Simulation summary

compound	space group	method	heat of formation [eV atom⁻¹]
hexagonal W4GaC2As	#187	DFT-PBEsol	0.07